## Na2Sr2Zn (I4/mmm)
r2SCAN meta-GGA results
average QTAIM atomic volume of Na: 28.9 Å^3
average QTAIM atomic volume of Sr: 31.1 Å^3
average QTAIM atomic volume of Zn: 67.2 Å^3

## Pb₂TiO(AsO₄)₂ (P2₁/c)
r²SCAN shifted to the HSE06 gap results
long-wavelength refractive index: 2.09
ε_inf: 4.36
n at 589 nm: 2.15
long-wavelength birefringence: 0.047
birefringence value (Δn) at λ = 589 nm: 0.054
V-number: 24

## Pt₂Au₃Zn₄ (C2/m)
r2SCAN meta-GGA results
nearest-neighbour bond length d(Au–Zn): 2.64 Å
nearest-neighbour bond length d(Pt–Zn): 2.66 Å

## ScCoSi₃ (Cmmm)
r2SCAN meta-GGA results
free-carrier plasma frequency: 3.79 eV
√⟨v_F²⟩: 4.42 ×10⁵ m/s
ρ·λ: 16.4 ×10⁻¹⁶ Ω m²
plasma frequency along the direction where it is lowest: 2.26 eV
ħω_p (max): 4.49 eV
electrical resistivity times electron mean free path (ρ·λ) for transport along the best axis: 12.2 ×10⁻¹⁶ Ω m²